[DFT (r2SCAN)] rhombohedral platinum indium germanide PtInGe in R-3m: Pt–Ge nearest-neighbor distance = 2.54 angstrom, Pt–In nearest-neighbor distance = 2.76 angstrom
[DFT (r2SCAN)] Ti3Cr2Si3 in P63/mcm: Cr NQCC (absolute value) = 7.98 MHz, maximum chromium nuclear quadrupole resonance (NQR) frequency = 3.99 MHz, principal EFG component V_zz at the Si site = 2.92 ×10²¹ V/m², asymmetry parameter of the electric field gradient at Si = 0.10
[r²SCAN+U] triclinic lithium silver neptunium chloride Li₂AgNpCl₈ in P-1: VBM offset between the two spin channels = 0.38 eV, E_CBM(opposite spin) − E_CBM = 2.01 eV
[DFT (r2SCAN)] cubic ScMgNi₄ intermetallic in F-43m: imaginary part of the dielectric constant due to interband transitions at 0.5 eV = 92, imaginary part of the dielectric constant due to interband transitions at 0.75 eV = 81, imaginary part of the dielectric constant due to interband transitions at 1 eV = 41, imaginary part of the dielectric constant due to interband transitions at 1.25 eV = 38, imaginary part of the dielectric constant due to interband transitions at 1.5 eV = 35, imaginary part of the dielectric constant due to interband transitions at 2 eV = 14
[DFT (r2SCAN)] Mg2Rh2In in Immm: principal EFG component V_zz at the Mg site = -1.43 ×10²¹ V/m², asymmetry parameter of the electric field gradient at Mg = 0.39, Mg NQCC (absolute value) = 6.88 MHz, maximum magnesium nuclear quadrupole resonance (NQR) frequency = 2.01 MHz, principal EFG component V_zz at the Rh site = -9.59 ×10²¹ V/m², asymmetry parameter of the electric field gradient at Rh = 0.07
[DFT (r2SCAN)] tetragonal NbPd₅Al intermetallic in P4/mmm: K_0 = 178 GPa
[DFT (r2SCAN)] tetragonal TaNi₂Au intermetallic in I-4m2: imaginary part of the dielectric constant due to interband transitions at 3 eV = 30, imaginary part of the dielectric constant due to interband transitions at 5 eV = 6.9
[DFT (r2SCAN)] monoclinic Sr₂Cu₂Sn intermetallic in C2/c: 4d-projected local density of states at the Fermi level per eV per strontium atom = 0.23, 3d-projected local density of states at the Fermi level per eV per copper atom = 0.030, 5s-projected local density of states at the Fermi level per eV per tin atom = 0.010, 5p-projected local density of states at the Fermi level per eV per tin atom = 0.14
[DFT (r2SCAN)] monoclinic LaAc(BO₃)₂ in C2/c: enthalpy of formation = -3.3 eV per atom
[DFT (r2SCAN)] TaMo in P21/m: imaginary part of the dielectric constant due to interband transitions at 3 eV = 22, imaginary part of the dielectric constant due to interband transitions at 5 eV = 19
[DFT (r2SCAN)] Li2EuSiS4 in I-42m: net magnetization = 0.51 T
[DFT (r2SCAN)] cubic ScNbCoRu intermetallic in F-43m: enthalpy of formation = -0.4 eV per atom